First-principles data

HSE06 hybrid DFT gives La on C's site in 4H-SiC in P63mc (4H polytype, hexagonal (h) C site, charge +3, La relaxed off the site) (remark: from a small supercell, whose images affect the defect strongly) a La–Si distance for the 3rd nearest Si atom among the neighbors of La and of its initial site of 2.71 Å, a radial force constant for the 3rd shortest La–Si contact (counting Si atoms neighbouring La or its unrelaxed site) of 9.3 eV/Å², an interatomic distance between La and the 4th nearest of the silicon atoms neighboring it or its starting position of 2.81 Å and a La–Si bond-stretching force constant (4th closest Si atom among the neighbours of La and of its original site) of 7.6 eV/Å².